DFT results

With optB88-vdW//rev-vdW-DF2, we obtain for NO adsorbed on Al-terminated Al3Ta(110) (remark: the same calculation in rev-vdW-DF2 missed its lab check on binding energies) a ΔG_ads (harmonic approximation, 200 °C, 10 Pa) of -1.41 eV, a ΔG_ads (harmonic approximation, 300 °C, 10 Pa) of -1.15 eV and a ΔG_ads (harmonic approximation, 400 °C, 10 Pa) of -0.89 eV.

With r2SCAN, we obtain for the 10 O atoms (those within 4 Å of the defect) at an O vacancy holding one H (charge -1; as H on metal; the missing O was bonded to 2 In and 2 Zn; nearest metals Zn at 1.7 Å, Zn at 1.9 Å, In at 2.7 Å, In at 2.7 Å and Ga at 3.2 Å) in a-InGaZnO4 (cooling rate 270 K/ps) (remark: not checked against measurements; a learned potential made the glass; metals trap two of the electrons, and in HSE06 such forms are almost never as stable as charge +1; includes a lasting rearrangement of the glass; without the cell's charged background, about 0.2 eV higher per unit of positive charge) a mean O 1s binding energy shift in the initial-state approximation, relative to the same atoms without the defect of 0.21 eV.

Calculations on the reaction SiH2Cl2(g) → SiH2Cl* + Cl* (dissociative adsorption) at the two atoms of one dimer (bare Si and bare Si) on otherwise Cl-covered Si(001)-2×1 (2.36 nm² cell) with transition-state theory on HSE06-D3(BJ)//r2SCAN+rVV10 (remark: r2SCAN+rVV10 missed its lab check on barriers) yield a base-10 logarithm of the per-site rate (s⁻¹, per free site) of barrier crossing from the gas at 1 Torr and 800 °C of 4.1, a base-10 logarithm of the per-site rate (s⁻¹, per free site) of barrier crossing from the gas at 1 Torr and 1000 °C of 3.8, a log10 k (s⁻¹) for barrier crossing from the adsorbed state, 400 °C of 11.3, a log10 k (s⁻¹) for barrier crossing from the adsorbed state, 600 °C of 11.5, a log10 k (s⁻¹) for barrier crossing from the adsorbed state, 800 °C of 11.7 and a log10 k (s⁻¹) for barrier crossing from the adsorbed state, 1000 °C of 11.8.

Calculations on cubic NaPt3O4 (Pm-3n) (r2SCAN-optimized geometry) with r2SCAN yield a ⟨vF⟩ of 7.94 ×10⁵ m/s.

Calculations on the reaction CNH* → NH* + C* on Si-terminated TaSi2(10-12) with RPBE//rev-vdW-DF2 (remark: the barrier may be far too high, as the path may not begin at the reactant's lowest pose) yield an ETS − EIS, with the adsorbed reactant as initial state of 1.20 eV.

Calculations on the aqueous reaction NH3 + SiF2(OH)(OSiH3) → SiF2(OH)(NH2) + SiH3(OH) (undissociated molecules at 1 mol/L in pure water, no explicit solvent) with r2SCAN-D4/SMD//B3LYP-D4 (remark: checked against only a few measurements) yield a ΔrG(25 °C) of 40.1 kJ/mol.

Calculations on WCl5 adsorbed on a full inhibitor layer of aniline (bound by aniline → C6H6N* + ½ H2; 4.5 per nm²) on bare TiN(100) slab (lateral cell area: 1.78 nm²) with r2SCAN+rVV10 (remark: its electronic state is in doubt; the adsorbed precursor is ionized, so this holds only at about one per cell) yield a d_min(Cl_molecule–H_inhibitor) of 2.71 Å, a precursor W height relative to the top of the undisturbed layer (highest heavy atom) of 3.6 Å and an adsorbate net charge from Bader analysis of -0.47 e.

With rev-vdW-DF2, we obtain for the cyclo[BBB] surface species on molybdenum (321) (remark: this method missed its lab check) a formation energy w.r.t. BH3(g) + H2(g) of -4.54 eV.

With r2SCAN+rVV10, we obtain for clean anatase TiO2(101) with adsorbed CF3COOH (non-dissociative adsorption, θ = 0.86 nm⁻²) an E_def(surface) of 0.37 eV, an adsorbate distortion energy of 0.31 eV, an interaction energy of adsorbate and substrate frozen in their adsorbed geometries of -2.01 eV and a change in nonlocal dispersion energy on adsorption of -0.30 eV.

Calculations on Al0.75Sc0.25N (wurtzite), Zn content 4.17% and Zr content 4.17% of cation sites (zero stress, one Al32Sc12Zr2Zn2N48 special quasirandom structure (SQS)) with PBEsol yield a static dielectric constant perpendicular to c at fixed strain of 10.12 and an ε33^S (static) of 13.93.

With HSE06-D3(BJ)//r2SCAN+rVV10, we obtain for the etch step (*O)2SiF2 + NH3(g) → (*O)SiF2(NH2) + *OH (NH3 breaking the Si-O back bond; once the site has reacted with 1 HF) on a-SiO2 with 4.1 surface OH sites per nm² (reacting Si: initial d(Si-F) = 1.57, 1.58 Å, d(Si-O) = 1.59, 1.61 Å, 1.59 Å bond broken, 1.45 nm² supercell) (remark: r2SCAN+rVV10 missed its lab check on barriers; a higher saddle may lie on the way; one patch of a glass that a learned potential made; one site of one small amorphous model; other bonds change too; the saddle covers only part of the step; the surface is metastable, as it has a lower form) an activation energy from the adsorbed state of 1.44 eV, a barrier height relative to the separated reactants of 0.64 eV and a reverse barrier of 0.67 eV.

Calculations on cubic PtIn2 (Fm-3m) (r2SCAN-optimized geometry) with PBEsol + Boltzmann transport with a constant mean free path (remark: the same calculation in r2SCAN missed its lab check) yield a Hall carrier concentration nH at 295 K (from the magnitude of the mean RH) of 9.78 ×10²² cm⁻³ and a μH/λ at 295 K (mean free path λ in nm) of 0.672 cm² V⁻¹ s⁻¹.

Calculations on the electron-induced loss of a singly charged fluorine cation from gas-phase CrO2F2 leaving neutral CrO2F and 2 free electrons with B2GP-PLYP-D3(BJ)//ωB97X-D3(BJ) (remark: not checked against measurements; the double hybrid and the other functionals disagree; spin-contaminated) yield a thermochemical threshold at 0 K of 24.73 eV.

With optB88-vdW//rev-vdW-DF2, we obtain for NH2N(ads) on W(110) (remark: the same calculation in rev-vdW-DF2 missed its lab check) a formation energy w.r.t. NH3(g) + H2(g) of -0.47 eV.

Calculations on an In atom (bonded to 5 O; 3.90 Å from the defect) at interstitial H (charge -1; as a hydroxyl; nearest metals In at 2.3 Å, Zn at 2.4 Å, In at 2.6 Å, In at 2.7 Å and In at 3.4 Å) in a-InGaZnO (In:Ga:Zn = 4:1:1) with r2SCAN (remark: not checked against measurements; a learned potential made the glass; it may ionize in a larger cell; metals trap two of the electrons, and in HSE06 such forms are almost never as stable as charge +1; includes a lasting rearrangement of the glass; without the cell's charged background, about 0.2 eV higher per unit of positive charge; with the core hole its sign may differ) yield an initial-state In 1s core-level binding energy shift relative to the In average in the defect-free film of -0.03 eV and an initial-state contribution to the In 1s binding energy shift, referenced to the same atom with no defect present of 0.00 eV.

Calculations on dissociation of adsorbed N2 into 2 adsorbed N atoms on Co/Si-terminated CoSi2(110) with RPBE//rev-vdW-DF2 (remark: a much lower path may exist) yield an ETS − EIS, with the adsorbed reactant as initial state of 2.30 eV and an ETS relative to the gas-phase reactant of 2.00 eV.

With ωB97M-V//ωB97X-D3(BJ), we obtain for gaseous MnO⁺ (quintet, cation of: manganese monoxide) (remark: spin-contaminated) a septet electronic energy relative to the quintet of 0.46 eV.

Calculations on Si0.5Ge0.5(100)-(2×1) with Cl-capped dimers (one Cl per dimer atom) and adsorbed WF6 (non-dissociative adsorption, θ = 0.82 nm⁻²) with rev-vdW-DF2//r2SCAN+rVV10 (remark: not checked against measurements; one random arrangement of the alloy) yield a ΔE_ads (negative means binding) of -0.17 eV.

With HSE06-D3(BJ)//r2SCAN+rVV10, we obtain for the reaction N-H* + Zr(NEtMe)4 → N-Zr(NEtMe)3* + HNEtMe (first ligand exchange) on β-Si3N4(0001) with 6.0 surface NH2 and 6.0 surface NH species per square nanometre (1.50 nm² slab cell) (remark: not checked against measurements; includes a rearrangement after desorption) a desorption energy of the gas-phase product of -0.20 eV.

Calculations on rutile-structured TiO2 with Ti-site co-substitution of 2 Ga and 2 Ta per 8-f.u. supercell (lowest in energy of the arrangements tried, relaxed to σij = 0, Cm space group) with r2SCAN+rVV10 (remark: not checked against measurements) yield an average distance from Ta to its bonded neighbors of 1.978 Å, a min. Ta bond length of 1.950 Å, an effective CN of Ta atoms of 6, a maximum displacement of tantalum atoms from their ideal sites of 0.06 Å, an average distance from Ti to its bonded neighbors of 1.951 Å and a min. Ti bond length of 1.863 Å.

Calculations on a (012) slab of orthorhombic Rh2Si (Pnma) (outer planes as cut: Si/Si/Rh/Rh at depths of 0.0/0.2/0.4/0.5 Å, axes: 5.5 × 3.9 × 7.4 Å) with optB88-vdW//rev-vdW-DF2 (remark: not checked against measurements) yield a surface energy (at mid-range chemical potentials) of 2.13 J m-2.

Calculations on the reaction H(g) → H(surface) on aluminum (111) surface, bare before adsorption, with 29.0 × 10¹⁴ H atoms/cm² adsorbed (lateral cell area of 0.83 nm²) with r2SCAN+rVV10 (remark: this method missed its lab check; a rebuilt layer, which a real surface needn't reach) yield a mean differential reaction energy over the range from zero to this coverage of -2.29 eV.

Calculations on a Br atom (bonded to Ir of the surface; one of 2 alike) of reacted Br2 (split into 2 × Br (on Ir)) on O-covered Ir(111) (0.25 ML, fcc sites, 2×2) (coverage 0.98 × 10¹⁴ cm⁻²) with PBEsol ΔSCF on r2SCAN+rVV10 geometries (remark: other products may be lower) yield a Br 3d5/2 BE (vs. EF, one-point calibration to experiment) of 67.50 eV.

Calculations on the electron-induced loss of a singly charged iodine cation from gas-phase CdI2 leaving neutral CdI and 2 free electrons with ωB97M-V//ωB97X-D3(BJ) (remark: not checked against measurements) yield a thermochemical threshold at 0 K of 13.20 eV.